At the r2SCAN meta-GGA level, a HfSi/Si(001) stack, with W segregated at the interface shows an interface energy of 1.66 J/m².

According to r2SCAN meta-GGA, a Ti2N/GaN(000-1) stack has an interface energy of -0.35 J/m².

According to r2SCAN meta-GGA, a ScNiGa2/SiGe(001) stack has an interface energy of 0.90 J/m².

According to r2SCAN meta-GGA, a Ca5Si3/Si(111) stack, with Ag segregated at the interface has an interface energy of 0.39 J/m².

At the r2SCAN meta-GGA level, an Y3Si5/Si(111) stack, with Sb segregated at the interface shows an interface energy of 0.41 J/m².

At the r2SCAN meta-GGA level, a WNi4/Si(001) stack shows an interface energy of -0.33 J/m².

At the r2SCAN meta-GGA level, an Y3Si5/AlAs(001) stack shows an interface energy of 0.03 J/m².

According to r2SCAN meta-GGA, an YB12/AlN(0001) stack has an interface energy of 1.96 J/m².

According to r2SCAN meta-GGA, ScGe on ZnSe(001) has an interface energy of -0.67 J/m².

At the r2SCAN meta-GGA level, YB12 on c-BN(110) shows an interface energy of 3.51 J/m².

At the r2SCAN meta-GGA level, a TaPt2/Si(001) stack shows an interface energy of 0.26 J/m².

At the r2SCAN meta-GGA level, a VPd3/ZnS(001) stack shows an interface energy of 1.05 J/m².